crystal & space group & system & theory & E_vac − EF [eV] & experimental value \\
\hline
CsCu7 & P-3m1 & (0001) surface & r²SCAN+rVV10 & 2.04 & - \\
KMnTe₂ & I4̄m2 & (110) surface plane & r2SCAN & 4.52 & - \\
MoS₃ (molybdenum trisulphide) & P2₁/m & (001) surface plane & r²SCAN+rVV10 & 4.73 & - \\
rock-salt niobium(IV) carbide & - & (100) surface plane & r²SCAN+rVV10 & 3.73 & NbC (Fm-3m): work function 4.02 eV (298 K) \\
MgHf6N3S6 & P-31m & (0001) surface & r2SCAN & 3.33 & - \\
TiB₂ (titanium diboride) & I4₁/amd & (112) surface plane & r2SCAN & 4.55 & TiB2 (P6/mmm): work function 3.95 eV (Richardson constant A = 35 A/cm2/K2, thermionic emission) \\
Hf₃H₂Te₂ & I4₁/acd & (001) surface plane & r2SCAN & 3.68 & - \\
Ac₃Cu₄Ge₄ & Immm & (114) surface plane & r2SCAN & 3.52 & - \\